rev-vdW-DF2 predicts that CH3NC(CH2)NCH2_ads on ruthenium (10-11) has a net atoms-in-molecules (AIM) charge of the adsorbate of -0.90 e, a ΔΦ upon adsorption (1 adsorbate per 0.93 nm²) of -0.91 eV and an upper end of the adsorbate's harmonic vibrational spectrum of 3069 cm-1.

rev-vdW-DF2 predicts that SiN_ads on molybdenum (321) has a net atoms-in-molecules (AIM) charge of the adsorbate of -1.09 e, a ΔΦ upon adsorption (1 adsorbate per 1.11 nm²) of 0.05 eV and an upper end of the adsorbate's harmonic vibrational spectrum of 795 cm-1.